First-principles data

Rb3ICl2F6 (space group C2/m, no. 12); HSE06; calculated VBM–CBM gap: 4.31 eV
CdBe7S5Se3 (space group P3m1); HSE06; calculated VBM–CBM gap: 2.80 eV